Sc6IrO12 (R-3) by HISS (remark: doubtful) -> average electron effective mass 3.57 mₑ
BaPbO$_{2}$ (Pmc2$_{1}$, orthorhombic) by HSE06+D3 (remark: doubtful) -> average electron effective mass 0.54 mₑ
CsAgTeCl$_{6}$ (P312, trigonal) by DFT-r2SCAN (remark: doubtful) -> average electron effective mass 1.79 mₑ
TeSe$_{2}$ (C2/m, monoclinic) by HSE06+D3 (remark: doubtful: it relaxed to a cell whose proportions differ from the given one's by over 8%) -> average electron effective mass 0.24 mₑ